Computed values

Within PBEsol on r²SCAN+rVV10 geometries, a free-standing (101) film of 2 cation layers cut from tetragonal (P42/nmc) HfO2 (indexed on a 3.6 × 3.6 × 5.2 Å cell, with 4 × (O replaced by 2 F) on each face per 45 Å² cell) (remark: not checked against measurements) is found to have a total energy of the corresponding bulk phase relative to the bulk m-phase (P21/c) of 134.8 meV per cation.

Within transition-state theory on rev-vdW-DF2//r²SCAN+rVV10, the reaction O-[C5H13O2Si]* + Ru(EtCp)2 → O-Ru(EtCp)* + [C5H13O2Si]EtCp (Ru(EtCp)2 = bis(ethylcyclopentadienyl)ruthenium) at a full inhibitor layer of trimethoxy(propyl)silane (bound by Si(nPr)(OMe)3 + H* → SiC5H13O2* + CH4O; 2.0 per nm²), less one molecule per cell, on a-WO3 surface (4.1 OH nm⁻²) representing the native oxide of tungsten (1.46 nm² slab cell, gas phase at 10 Pa) (remark: not checked against measurements; from a constrained structure, not a true saddle; one patch of a glass that a learned potential made; the final products' energy is unknown; with estimated vibrations) is found to have a log10(r_net / s⁻¹) per site at 150 °C, competing reactions neglected of -53.1, a log10(r_net / s⁻¹) per site at 250 °C, competing reactions neglected of -43.1 and a log10(r_net / s⁻¹) per site at 350 °C, competing reactions neglected of -36.4.

Within r2SCAN, a Zn atom (bonded to 4 O; 2.62 Å from the defect) at interstitial H (charge -1; as a hydroxyl; nearest metals In at 2.5 Å, Ga at 2.5 Å, Ga at 2.6 Å, Zn at 2.6 Å and In at 3.1 Å) in low-density a-InGaZnO4 model with ρ = 5.53 g·cm⁻³ (remark: not checked against measurements; a learned potential made the glass; metals trap two of the electrons, and in HSE06 such forms are almost never as stable as charge +1; includes a lasting rearrangement of the glass; without the cell's charged background, about 0.2 eV higher per unit of positive charge; with the core hole its sign may differ) is found to have a ΔEB(Zn 1s, initial state) with respect to the pristine-film Zn average of -0.12 eV and an initial-state contribution to the Zn 1s binding energy shift, referenced to the same atom with no defect present of -0.10 eV.

Within r²SCAN+rVV10, HfCl4 adsorbed on a full inhibitor layer of butanethiol (bound by BuSH → C4H9S* + ½ H2; 5.7 per nm²), less one molecule per cell, on Ru(0001) (clean surface) (1.57 nm² surface unit cell) is found to have a closest Hf···H contact, Hf of the molecule to H of an inhibitor of 3.49 Å, a z-position of the precursor Hf relative to the top heavy atom of the undisturbed layer of 1.9 Å and a net QTAIM (Bader) charge of the adsorbed species of -0.03 e.

the reaction CHC(O)CCHCHC* → CCHCHCCO* + CH* on Rh(211) was studied in harmonic transition-state theory on optB88-vdW//rev-vdW-DF2 (remark: the same calculation in rev-vdW-DF2 missed its lab check on barriers), where its decadic logarithm of the forward rate coefficient in s⁻¹ at 200 °C equals 4.3, its decadic logarithm of the forward rate coefficient in s⁻¹ at 300 °C equals 5.9, its decadic logarithm of the forward rate coefficient in s⁻¹ at 400 °C equals 7.1 and its log10 of the backward rate constant in site⁻¹ s⁻¹ at 300 °C and unit coverages equals 3.2.

Within rev-vdW-DF2, MoOBr2 adsorbed on the Si-terminated Mo3Si(110) surface is found to have a change in zero-point vibrational energy (ZPVE) upon adsorption of 0.03 eV, a net Bader charge of the adsorbate of -1.58 e, a work function change upon adsorption at one adsorbate per 1.35 nm² of 0.34 eV and a maximum harmonic vibrational wavenumber of the adsorbate of 523 cm^-1.

Within HSE06-D3(BJ)//r²SCAN+rVV10, the reaction Al* + 3 F* + 3 Hacac(g) → Al vacancy + Al(acac)3(g) + 3 HF(g) at a top Al atom (originally bonded to 5 F) on amorphous AlF3 (1.39 nm² cell) (remark: r2SCAN+rVV10 missed its lab check on which materials etch; one site of one small amorphous model) is found to have an energy change of the overall reaction per etched atom of 2.76 eV.

Within r²SCAN+rVV10, the reaction H* + H* → H2(g) (recombinative desorption) at neighbouring atoms of two dimers in one row (Si-H and Si-H) on otherwise pristine Si(001)-2×1 surface except for one Ge atom located just underneath the site (surface cell area 2.36 nm²) (remark: not checked against measurements; a bare dimer is flat rather than buckled in some state) is found to have a reaction energy with products at infinite separation of 1.98 eV and a reaction energy, final state = products on the surface before desorption of 2.14 eV.

H-free amorphous silicon oxycarbide (9% C) with one extra Mo atom (q = +1, mean over supercells) was studied in r2SCAN (remark: the glass is a bond-switching model), where its Q_Bader(Mo) at the initial minimum of the migration path equals 1.38 e, its total spin magnetic moment at the initial NEB endpoint equals 3 μ_B, its d_min(Mo–X), X = any atom, migration initial state equals 1.96 Å and its distortion energy of the amorphous matrix in the initial state of migration equals 4.40 eV.

Within DD-r²SCAN, Al on Si's site next to Al on Si's site in diamond cubic Si (Fd-3m) (in its lowest form at each charge) is found to have a ΔV_rel (q = -1, EF = EV) of 11.2 Å3, a trace of the relaxation volume tensor for q = -1, EF at the CBM of 13.9 Å3, a strain derivative of the defect formation energy, dE_f/dε, for biaxial tension in the (001) plane, q = -1, EF at the VBM of -87 meV/%, a dE_f/dε for uniaxial stress ∥ [110] (ε > 0 in tension, q = -1, EF = E_VBM, min. over orientations) of -67 meV/% and a maximum strain derivative of the defect formation energy over orientations, uniaxial tension along [110], charge state -1, Fermi level at the VBM of -15 meV/%.

an isolated pair of neutral Be and Mn atoms (lowest electronic state found, spin-unrestricted) was studied in scalar-relativistic r²SCAN, where its expectation value of S² at a separation of 0.8 Å equals 0.76, its expectation value of S² at a separation of 0.9 Å equals 3.84, its expectation value of S² at a separation of 1 Å equals 3.89, its expectation value of S² at a separation of 1.1 Å equals 3.94, its expectation value of S² at a separation of 1.2 Å equals 3.99 and its expectation value of S² at a separation of 1.3 Å equals 4.04.

Within r²SCAN+rVV10, the polar Pca2₁ phase of Hf0.5Zr0.5O2 with 12.5 cat.% Ga and compensating vacancies on 3.12% of O sites (cell and ions relaxed to zero stress, single Hf14Zr14Ga4O62 SQS cell, single-domain state, 1 along the long axis, 3 along P measured from the fluorite phase) (remark: not checked against measurements) is found to have a C44 of 72 GPa, a C55 of 57 GPa and a C66 of 84 GPa.